compound, space group, case, method, remark, result
single As-for-Ru substitution 4.3 Å under the terminating Al plane of RuAl(100), -, -, rev-vdW-DF2, -, height of As above the clean surface's top atoms -4.48 Å; displacement of As from the lattice site 0.18 Å; distance from As to the nearest Al 2.66 Å; distance from As to the nearest Ru 2.69 Å; Bader charge of As -0.93 e; largest displacement of a host atom 0.17 Å
SiCl2 on clean TiN(100), -, "adsorbed without dissociation, 0.86/nm²", r2SCAN+rVV10, this method missed its lab check, adsorption energy (negative if bound) -2.63 eV
OSiO* → SiO* + O* on Al/Ir-terminated IrAl(110), -, -, harmonic transition-state theory on optB88-vdW//rev-vdW-DF2, the same calculation in rev-vdW-DF2 missed its lab check on barriers, log10 of the forward rate constant in s⁻¹ (200 °C) -0.8; log10 of the forward rate constant in s⁻¹ (300 °C) 1.6; log10 of the forward rate constant in s⁻¹ (400 °C) 3.3
3C-silicon carbide, F-43m, cadmium-for-silicon substitution (CdSi), DD-RSH-CAM, -, emission width at 300 K (electron capture at charge 0) 0.35 eV
monoclinic HfO2, P21/c, "vacancy of Hf next to a vacancy of O, charge -1, spin 1/2, on the O site with 3 Hf at a mean 2.08 Å, about C1 symmetry", DD-PBE0 on HSE06 geometries, this charge is never the stable one, net spin on all the Hf atoms -0.02 electrons; net spin on all the O atoms 1.02 electrons
gaseous Au(C2H4), -, name: (ethylene)gold, ωB97X-D3(BJ), -, Hirshfeld charge on the Au atom -0.06 e; Hirshfeld charge on the ethylene ligand 0.06 e; Hirshfeld spin population on the Au atom 0.86; Hirshfeld spin population on the ethylene ligand 0.14
amorphous In-Ga oxide (In:Ga = 1:5), -, "Ga atom (with a share of the trapped electrons; neighbours O at 1.88, 1.91 and 2.11 Å; nearest metal Ga at 2.44 Å; 1.47 Å from the defect) at an O vacancy (charge 0; the missing O was bonded to 3 Ga; nearest metals Ga at 1.5 Å, Ga at 1.8 Å, Ga at 2.1 Å, Ga at 3.2 Å and Ga at 3.5 Å)", LAK ΔSCF on r2SCAN geometries, not checked against measurements; a learned potential made the glass, core-level Ga 2p binding-energy shift (relative to its element's mean in the defect-free film) -0.39 eV
diamond cubic silicon, -, "iron interstitial defect (Fe_{i}), neutral defect with 2 unpaired electrons, concentration 1 × 10²⁰ cm⁻³", PBEsol (partly with r2SCAN force constants) + T-matrix and Boltzmann transport, "the same calculation in r2SCAN missed its lab check; leaves out scattering by the defect's spin or reorientation; from a small supercell, whose images affect the defect strongly", lattice thermal conductivity at 300 K (free paths limited by boundaries to 20 nm) 12.2 W/(m K); lattice thermal conductivity at 300 K (free paths limited by boundaries to 100 nm) 23.0 W/(m K); lattice thermal conductivity at 300 K (free paths limited by boundaries to 1000 nm) 38.5 W/(m K)
a-InGaZnO4 at a low density of 5.53 g/cm³, -, "O atom (of a hydroxyl; neighbours Zn at 1.87 Å (which has 4 O), Zn at 1.93 Å (4 O); H at 0.989 Å; 0.99 Å from the defect) at interstitial H (charge +1; as a hydroxyl; nearest metals Zn at 2.4 Å, Zn at 2.5 Å, Zn at 2.7 Å, In at 3.1 Å and Ga at 3.4 Å)", r2SCAN with a full core hole, such values missed their lab check; a learned potential made the glass; includes a lasting rearrangement of the glass, shift of the onset of the O K-edge absorption (relative to the same atom without the defect) 1.48 eV; shift of the centroid of the O K-edge absorption (relative to the same atom without the defect) 1.11 eV
amorphous In-Ga-Zn-O (In:Ga:Zn = 2:1:3), -, "O atom (neighbours Zn at 1.94 Å (which has 4 O), In at 2.10 Å (6 O), In at 2.13 Å (6 O), In at 2.32 Å (6 O)), non-defective cell, melt-quench realization 1", r2SCAN, not checked against measurements; a learned potential made the glass, initial-state O 1s binding-energy shift (relative to its element's mean in the defect-free film) -0.29 eV
hexagonal Ti3Al (trititanium aluminide), P6_3/mmc, "randomly distributed substitutional Ti on Al sites, defect-to-lattice-site ratio 6.2:100, corresponding to 25% of the aluminum positions", PBEsol, -, shortest distance from Al to the nearest Al 3.99 Å; shortest distance from Al to the nearest Ti 2.80 Å; shortest distance from Ti to the nearest Ti 2.78 Å
splitting of surface-bound HCN into surface-bound CN and H on the Al/Ni-terminated (110) face of NiAl already carrying 7.5 Al(CH3) adsorbates per square nanometer, -, supercell area of 0.94 nm², RPBE//rev-vdW-DF2, "the barrier may be too high, as the path starts above the reactants' lowest state; the saddle has no imaginary mode on a rigid slab; the layer rearranges into a higher form than its reference, and a lower one may exist", "energy of the transition state relative to the gas-phase reactant 2.31 eV; energy of the transition state less that on the clean surface, both relative to the gas 1.65 eV"